Calculated properties

DFT (r2SCAN) run on Cd at the [1-210](10-11) STGB in hcp Ti (tilt axis [1-210], boundary plane (10-11)), one segregated atom for every 0.78 nm² of boundary (remark: this method missed its lab check) finished: ΔE_seg for the most stable segregation site, bulk Ti substitutional reference (negative = attractive) = -0.11 eV